First-principles data

According to r²SCAN+rVV10, a Pb_Hg center in HgMg2 (Pnma) (on 1 of 8 sublattice sites) has a density of states within about 0.4 eV of the Fermi level of 0.324 states/eV per atom.

According to PBEsol, ZrTi(100) surface (Pmmn) (film 7.6 angstroms in thickness) has a surface energy of 1.83 J/m2.

At the rev-vdW-DF2 level, NiIrGeSi(010) surface (Pmc21) (film 11.8 angstroms in thickness) (remark: doubtful: it includes the strain energy of another functional's geometry) shows a surface energy of 2.68 J/m2.

According to PBEsol, a N_O center (next to 1 Ta) in barium iron tantalate (P4/mmm) (doped with 16.7% nitrogen) (remark: doubtful: the average over energy may be far from the value at the Fermi level itself, and can even change the other way) has a density of states within about 0.4 eV of the Fermi level of 0.183 states/eV per atom and a spin polarisation near the Fermi level of 15.12 %.

At the r²SCAN level, AlIn2As2Sb (Imm2) shows a formation energy of -0.36 eV/atom.

According to PBEsol, AlGaPSb(11-20) surface (P3m1) (film 4.1 angstroms in thickness) has an ionization potential of 5.47 eV.

At the MACE-MPA-0 (machine-learned potential) level, ThSiO4 (I41/amd) shows an elastic constant C44 of 57.01 GPa, a Poisson's ratio (Hill average) of 0.328, a longitudinal speed of sound in a polycrystal of 6.048 km/s, a transverse speed of sound in a polycrystal of 3.061 km/s and an elastic Debye temperature of 426.1 K.

At the PBE level, In3NPAs(11-20) surface (P3m1) (film 4.0 angstroms in thickness) shows an ionization potential of 5.43 eV.

At the LDA level, β-iron monoboride(001) surface (Pnma) (film 8.0 angstroms in thickness) shows a magnetic moment of 0.79 μB/atom.

At the WC level, AlBN2(11-20) surface (P3m1) (film 4.3 angstroms in thickness) shows a calculated smallest direct gap of 1.986 eV.

At the r²SCAN+SOC level, WNbCN(11-20) surface (P3m1) (film 8.7 angstroms in thickness) shows a work function of 4.38 eV.

According to PBEsol, MoWTaP3(010) surface (Amm2) (film 4.9 angstroms in thickness) has a density of states within about 0.2 eV of the Fermi level of 0.569 states/eV per atom.

According to LDA, the (010) surface of ZrGeSi (Fdd2) (11.4 Å film) has a density of states within about 0.2 eV of the Fermi level of 0.535 states/eV per atom.

According to PET-MAD-S 1.6 (machine-learned potential), a neutral H interstitial in W3Ag (Pm-3m) (32-atom cell, W-rich) has a formation energy of 0.61 eV.

At the PBEsol level, magnesium metasilicate(100) surface (C2/m) (film 18.5 angstroms in thickness) shows an electron affinity of 3.31 eV.

According to PET-MAD-S 1.6 (machine-learned potential), ZnMgHF3(110) surface (Cmcm) (film 4.5 angstroms in thickness) has a surface energy of 0.57 J/m2.